Computed values

Formula	Theory	Remark	Result
crystalline NbN electrode on a-HfSiO4, interfacial oxygen 2 nm⁻²	r²SCAN	a learned potential made the glass	vacuum work function of the separated metal slab 4.785 eV; unrelaxed work of adhesion 2.466 J m⁻²
In3W electrode on a-ZrO2	r²SCAN	a learned potential made the glass	vacuum work function of the separated metal slab 4.035 eV; unrelaxed work of adhesion 0.564 J m⁻²
largely disordered Ba3Zr on amorphous ZrO2 with 2 O/nm² between them	r²SCAN	a learned potential made the glass	vacuum work function of the separated metal slab 2.467 eV; unrelaxed work of adhesion 3.517 J m⁻²
Tl3W electrode on a-Al2O3	r²SCAN	a learned potential made the glass	vacuum work function of the separated metal slab 3.584 eV; unrelaxed work of adhesion 0.357 J m⁻²
largely disordered Be3W on amorphous ZrO2	r²SCAN	a learned potential made the glass	vacuum work function of the separated metal slab 4.289 eV; unrelaxed work of adhesion 3.529 J m⁻²
crystalline Zr3Lu electrode on a-HfSiO4, interfacial oxygen 4.5 nm⁻²	r²SCAN	a learned potential made the glass	vacuum work function of the separated metal slab 3.270 eV; unrelaxed work of adhesion 2.489 J m⁻²
PdZr electrode on a-Al2O3	r²SCAN	a learned potential made the glass	vacuum work function of the separated metal slab 3.542 eV; unrelaxed work of adhesion 2.794 J m⁻²
crystalline Cr3Hf electrode on a-ZrO2, interfacial oxygen 7 nm⁻²	r²SCAN	a learned potential made the glass	vacuum work function of the separated metal slab 4.044 eV; unrelaxed work of adhesion 3.161 J m⁻²
crystalline Al electrode on a-HfSiO4, interfacial oxygen 2 nm⁻²	r²SCAN	a learned potential made the glass	vacuum work function of the separated metal slab 4.186 eV; unrelaxed work of adhesion 1.523 J m⁻²
crystalline AlTa electrode on a-Al2O3, interfacial oxygen 4.5 nm⁻²	r²SCAN	a learned potential made the glass	vacuum work function of the separated metal slab 4.340 eV; unrelaxed work of adhesion 2.179 J m⁻²
crystalline YZrN2 electrode on a-ZrO2, interfacial oxygen 7 nm⁻²	r²SCAN	a learned potential made the glass	vacuum work function of the separated metal slab 3.728 eV
Pt3Mn electrode on a-Al2O3	r²SCAN	a learned potential made the glass	vacuum work function of the separated metal slab 5.089 eV; unrelaxed work of adhesion 1.359 J m⁻²